Calculated properties

At the PBEsol level, CrNbCSi (space group R3m) (pressure: 3 GPa) shows a net magnetization of 0.06 Bohr magnetons per atom. At the PBEsol level, FeMn2CSn (space group P4/mmm) (pressure: 8 GPa) shows a net magnetization of 0.55 Bohr magnetons per atom. According to r2SCAN, Li3Ni4O4F3 (space group I4/mmm) has a net magnetization of 0.00 Bohr magnetons per atom. According to optB88-vdW, InVS2Se2 (space group P-6m2) has a net magnetization of 0.09 Bohr magnetons per atom. At the LDA level, AlVTe4 (space group P-6m2) (on the lattice of GaVTe4) shows a net magnetization of 0.13 Bohr magnetons per atom. According to WC, CoNiCu (space group Fmm2) has a net magnetization of 0.73 Bohr magnetons per atom. According to optB86b-vdW+U, Li4MnCo3O8 (space group P2/m) (remark: doubtful: the run may have ended in a false, metastable or unconverged electronic or spin state) has a net magnetization of 0.87 Bohr magnetons per atom. According to PBE, IrCo (space group R-3m) (-2.4% biaxial strain in the (0001) plane, other dimensions held) has a net magnetization of 0.00 Bohr magnetons per atom. At the PBEsol level, Heusler FeCo2In (pressure: 6 GPa) shows a net magnetization of 1.26 Bohr magnetons per atom. At the LDA level, 1T-VTe2 (space group P-3m1) (+3% axial strain along [0001] at fixed cross-section) shows a net magnetization of 0.21 Bohr magnetons per atom. At the r2SCAN level, ErHfC4 (space group Pmmm) shows a net magnetization of 0.46 Bohr magnetons per atom. At the PBE level, Lu2MnGa8 (space group P4/mmm) shows a net magnetization of 0.00 Bohr magnetons per atom. According to PBE, RuRhCo8 (space group P3m1) (+2% axial strain along [11-20] at fixed cross-section) has a net magnetization of 1.30 Bohr magnetons per atom. According to PBEsol, Lu2FeCoC2 (space group Pmmm) ((100) plane strained biaxially by -1.2%) has a net magnetization of 0.22 Bohr magnetons per atom. According to PBE, LiCr2InF8 (space group I422) ((001) plane strained biaxially by -2.4%) has a net magnetization of 0.67 Bohr magnetons per atom. At the PBEsol level, FeRh2Ni (space group P-6m2) (in the FeCo2Ni lattice) shows a net magnetization of 0.37 Bohr magnetons per atom. According to r2SCAN, VRuS4 (space group P21/c) (pressure: 5 GPa) has a net magnetization of 0.50 Bohr magnetons per atom. At the PBE+U level, Ba3V2AlO9 (space group Cm) shows a net magnetization of 0.07 Bohr magnetons per atom. At the HSE03 level, MnS (space group P63/mmc) (-2.4% uniaxial strain along [11-20]) shows a net magnetization of 0.00 Bohr magnetons per atom. At the PW91 level, TiBiO3 (space group Pm-3m) shows a net magnetization of 0.00 Bohr magnetons per atom. According to PBE, Cr4CAsP (space group P-62m) has a net magnetization of 0.00 Bohr magnetons per atom. According to WC, a two-dimensional structure of CrSbS3 (biaxial strain ε∥ = -1.2%) has a net magnetization of 0.60 Bohr magnetons per atom. According to r2SCAN, Ni4Co4CN (space group P4/mmm) has a net magnetization of 0.88 Bohr magnetons per atom. At the r2SCAN level, MnB4 (space group Immm) (FM) shows a net magnetization of 0.12 Bohr magnetons per atom. According to PBE, Cs6Ba3FeSb4 (space group P63/mmc) has a net magnetization of 0.15 Bohr magnetons per atom. At the PW91 level, Co2RuAl (space group Fm-3m) shows a net magnetization of 1.02 Bohr magnetons per atom. According to PBE+D3(BJ), VSnS4 (space group P-3m1) has a net magnetization of 0.17 Bohr magnetons per atom. According to LDA, RhCo3 (space group Cmmm) ((010) plane strained biaxially by +1.6%) has a net magnetization of 1.38 Bohr magnetons per atom. At the r²SCAN+rVV10 level, ScBi2FeO6 (space group R3) (+6.75% shear strain between [11-20] and [0001]) (remark: not the ground state) shows a net magnetization of 0.50 Bohr magnetons per atom. At the PBEsol level, MnSb (space group P63/mmc) (input structure: wurtzite (B4)) shows a net magnetization of 1.87 Bohr magnetons per atom. In experiments on it, the saturation moment per atom is 1.8 μB (NiAs type, slight Mn excess). At the PBE level, FeGe2 (space group Fmmm) shows a net magnetization of 0.00 Bohr magnetons per atom. At the PBEsol level, cubic KMnF3 shows a net magnetization of 0.00 Bohr magnetons per atom.